{"formula": "silver indium gallium selenide Ag₃InGa₂Se₆", "sg": "C2/m", "xc": "r2SCAN", "volume per atom [A^3/atom]": 21.1}
{"formula": "intermetallic Ti₄Mn", "sg": "I4/m", "xc": "PBEsol", "volume per atom [A^3/atom]": 15.1}